Calculated properties

transition-state theory on optB88-vdW//r2SCAN+rVV10 (no better than guessing on published processes) run on Si(100)-(2×1) with H-Si-Si-H dimers versus OH-terminated amorphous SiO2 (4.1 groups/nm²), initial uptake of tricarbonyl(trimethylenemethane)ruthenium after the inhibitor butylphosphonic acid (100 Pa; a full layer wherever it stays), p_precursor = 10 Pa (remark: r2SCAN+rVV10 missed its lab check on sticking probabilities; first steps on ideal surfaces, not a film's selectivity; one patch of a glass that a learned potential made; the reference surface relaxed to a lower form; the slab has a lower form; this approach missed its lab check on selectivity; uptake on H-terminated Si is rough; uptake on SiO2 may be too high) finished: log10 relative uptake rate (H-terminated Si vs. SiO2, 150 °C) = -42.6, log10 relative uptake rate (H-terminated Si vs. SiO2, 250 °C) = -34.0, log10 relative uptake rate (H-terminated Si vs. SiO2, 350 °C) = -28.1